Crystal & Method & Remark & Formation energy (against CH4(g) and H2(g)) [eV] \\
\hline
CHCC adsorbed on the Ni/Si-terminated NiSi(111) surface & rev-vdW-DF2 & this method missed its lab check & 4.05 \\